monoclinic HfO₂ (space group No. 14), (Nb_Hf–Ba_Hf) defect complex, charge 0, spin 1/2, about C1 symmetry, nucleus: Hf with 7 O at 1.97 to 2.46 Å, 2.26 Å from the atom with the most spin; DD-PBE0 on HSE06 geometries (remark: this charge is never the stable one; the isotropic part lacks core polarization); ¹⁷⁷Hf isotropic hyperfine parameter a_iso: -20.8 MHz; ¹⁷⁷Hf anisotropic hyperfine parameter b (A∥ = a + 2b): -0.56 MHz